Simulation summary

DFT (r2SCAN) gives Y diffusion along the Σ5(210)[001] STGB in fcc Rh (remark: this method missed its lab check) a migration barrier of the pair of substitutional Y and a vacancy on Rh sites (along [001]) of 2.75 eV and a migration barrier of the Y interstitial or interstitialcy (along [1-20]) of 2.52 eV.